Computed values

According to HSE, MgAg2SiSe2S2 (Pc, no. 7) (remark: doubtful: it includes the strain energy of another functional's geometry) has an energy of mixing from MgAg2SiSe4 and MgAg2SiS4 in the Pmn21 structure of 5.626 meV/atom.